Calculated properties

DFT (r2SCAN) predicts that tetragonal Mg$_2$SSe [P4/mmm, #123] (+0.75% uniaxial strain along [110]) has a hole eff. mass (directional harmonic avg.) of 0.458 m0, an E$_{strain}$ of 0.365 meV/atom and a uniaxial normal stress (compression negative) of 0.855 GPa.

DFT-PBEsol predicts that rhombohedral AlB$_4$N$_5$ [R3m, #160] (+2% biaxial strain in the (10-10) plane, other dimensions held) has a hole eff. mass (directional harmonic avg.) of 0.931 m0, an E$_{strain}$ of 13.64 meV/atom and a half-trace of the in-plane stress tensor (compression negative) of 15.93 GPa.

DFT-PBEsol predicts that orthorhombic ScInAlN$_3$ [Imm2, #44] has a hole eff. mass (directional harmonic avg.) of 0.522 m0.

DFT (r2SCAN) gives moganite (SiO$_2$) (-1% uniaxial strain along [001]) (remark: doubtful) a hole eff. mass (directional harmonic avg.) of 3.156 m0.

DFT-PBE predicts that rhombohedral MoSeTe [R3m, #160] has a hole eff. mass (directional harmonic avg.) of 1.057 m0.

WC gives tetragonal BaO$_2$ (-1% uniaxial strain along [100]) a hole eff. mass (directional harmonic avg.) of 2.982 m0, an E$_{strain}$ of 0.578 meV/atom and a uniaxial normal stress (compression negative) of -1.025 GPa.

PBE+D4 predicts that hexagonal La$_2$SSe$_2$ [P$\bar{6}$m2, #187] has a hole eff. mass (directional harmonic avg.) of 0.365 m0, a modulus of rigidity (Hill average) of 9.92 GPa, a Young's modulus (Voigt–Reuss–Hill average) of 27.95 GPa, a single-crystal elastic constant C11 of 75.47 GPa and a single-crystal elastic constant C12 of 69.01 GPa.

DFT-PBEsol predicts that monoclinic GeSiN$_2$O [P2$_1$, #4] (+2.25% biaxial strain in the (100) plane) (remark: doubtful) has a hole eff. mass (directional harmonic avg.) of 5.958 m0.